DFT results

With r²SCAN, we obtain for La1 Os2 Si2 in I4/mmm a plasma frequency along the a axis of 3.4 eV and a ħω_p,c of 5.5 eV.
With r²SCAN, we obtain for ZrTaN in P4/nmm a plasma frequency ωp of 5.3 eV, a Fermi velocity vF (rms) of 0.60 ×10⁶ m/s, a ħω_ln of 23 meV, a ħω̄_2 of 33 meV, a λ⟨ω²⟩ of 560 meV² and a phonon energy at which the cumulative electron-phonon coupling λ(ω) reaches half its total of 21 meV.
Calculations on Pt8 Ti1 in I4/mmm with PBEsol+SOC yield a plasma frequency along the a axis of 4.5 eV and a ħω_p,c of 5.1 eV.
With r²SCAN, we obtain for Ga2 La3 Ni4 in C2/m a plasma frequency ωp of 2.9 eV, a Fermi velocity vF (rms) of 0.27 ×10⁶ m/s, a ħω_ln of 10 meV, a ħω̄_2 of 12 meV, a λ⟨ω²⟩ of 110 meV² and a phonon energy at which the cumulative electron-phonon coupling λ(ω) reaches half its total of 11 meV.
Calculations on L10 PtZn with PBEsol+SOC yield a plasma frequency ωp of 7.1 eV, a Fermi velocity vF (rms) of 1.10 ×10⁶ m/s, a ħω_ln of 12 meV, a ħω̄_2 of 15 meV, a λ⟨ω²⟩ of 33 meV² and a phonon energy at which the cumulative electron-phonon coupling λ(ω) reaches half its total of 12 meV.
With PBEsol+SOC, we obtain for Au1 Ga1 Zr1 in P-6m2 a plasma frequency ωp of 2.5 eV, a Fermi velocity vF (rms) of 0.33 ×10⁶ m/s, a spin-summed density of states at the Fermi energy of 0.37 per eV per atom, an electron–phonon coupling constant λ of 0.29, a transport electron-phonon coupling constant of 0.28 and a phonon energy at which the cumulative transport electron-phonon coupling reaches half its total of 12 meV.
With r²SCAN, we obtain for Rh1 Si3 Y2 in P6_3/mmc a plasma frequency ωp of 2.9 eV, a Fermi velocity vF (rms) of 0.48 ×10⁶ m/s, a spin-summed density of states at the Fermi energy of 0.26 per eV per atom, an electron–phonon coupling constant λ of 0.26, a transport electron-phonon coupling constant of 0.26 and a phonon energy at which the cumulative transport electron-phonon coupling reaches half its total of 20 meV.
Calculations on In4 Sb3 Se1 in I-42m with PBEsol+SOC yield a plasma frequency ωp of 2.9 eV, a Fermi velocity vF (rms) of 0.66 ×10⁶ m/s, a ħω_ln of 6.1 meV, a ħω̄_2 of 9.9 meV, a λ⟨ω²⟩ of 37 meV² and a phonon energy at which the cumulative electron-phonon coupling λ(ω) reaches half its total of 4.8 meV.
Calculations on Mg2Si in Pnma with r²SCAN yield a plasma frequency ωp of 2.2 eV, a Fermi velocity vF (rms) of 0.56 ×10⁶ m/s, a spin-summed density of states at the Fermi energy of 0.12 per eV per atom, an electron–phonon coupling constant λ of 0.23, a transport electron-phonon coupling constant of 0.26 and a phonon energy at which the cumulative transport electron-phonon coupling reaches half its total of 18 meV.
With r²SCAN, we obtain for Cu1 Ge2 La1 in Cmcm a plasma frequency along the a axis of 4.1 eV, a b-axis plasma energy of 2.5 eV and a ħω_p,c of 3.9 eV.
Calculations on Hf in P6_3/mmc with r²SCAN yield a plasma frequency ωp of 4.4 eV, a Fermi velocity vF (rms) of 0.41 ×10⁶ m/s, a ħω_ln of 10 meV, a ħω̄_2 of 11 meV, a λ⟨ω²⟩ of 100 meV² and a phonon energy at which the cumulative electron-phonon coupling λ(ω) reaches half its total of 12 meV.
With r²SCAN, we obtain for NiAs-type ScTe in P6_3/mmc a plasma frequency ωp of 3.1 eV, a Fermi velocity vF (rms) of 0.38 ×10⁶ m/s, a spin-summed density of states at the Fermi energy of 0.67 per eV per atom, an electron–phonon coupling constant λ of 0.34, a transport electron-phonon coupling constant of 0.38 and a phonon energy at which the cumulative transport electron-phonon coupling reaches half its total of 15 meV.
Calculations on Hf1 N4 Ti3 in Cmmm with PBEsol+SOC yield a plasma frequency along the a axis of 7.0 eV, a b-axis plasma energy of 7.2 eV and a ħω_p,c of 7.2 eV.
With r²SCAN, we obtain for B2 C2 Ho1 in P4/mbm a plasma frequency ωp of 5.3 eV, a Fermi velocity vF (rms) of 0.80 ×10⁶ m/s, a spin-summed density of states at the Fermi energy of 0.17 per eV per atom, an electron–phonon coupling constant λ of 0.51, a transport electron-phonon coupling constant of 0.54 and a phonon energy at which the cumulative transport electron-phonon coupling reaches half its total of 36 meV.
Calculations on Cu1 Ga1 Ni1 Pt1 in Pmmm with PBEsol+SOC yield a plasma frequency along the a axis of 4.4 eV, a b-axis plasma energy of 3.1 eV and a ħω_p,c of 3.6 eV.
Calculations on Nd1 Rh1 Si2 in Cmcm with r²SCAN yield a plasma frequency ωp of 4.9 eV, a Fermi velocity vF (rms) of 0.64 ×10⁶ m/s, a ħω_ln of 16 meV, a ħω̄_2 of 22 meV, a λ⟨ω²⟩ of 330 meV² and a phonon energy at which the cumulative electron-phonon coupling λ(ω) reaches half its total of 14 meV.